DFT results

* 2H delafossite AlAgO<sub>2</sub>, substitutional selenium impurity at the silver site, 1 in every 8 substituted: r²SCAN lattice parameter along the a axis 2.875 Å, c 12.30 Å, doped-site bond distance d<sub>avg</sub>, averaged over the 2 nearest neighbours 2.098 Å, per-atom volume change ΔV/V<sub>0</sub> 0.044 %
* In<sub>5</sub>CaO<sub>8</sub> [#216], neutral missing calcium atom, simulation box of 56 atoms: HSE electronic DOS in a window of about ±0.4 eV centered on the Fermi energy 0.032 states/eV per atom